| crystal | symmetry | theory | remark | mean Fermi velocity [10⁵ m/s] |
|---|---|---|---|---|
| Fe2NiPd intermetallic | P4/mmm, #123 | DFT-r2SCAN | doubtful | 5.014 |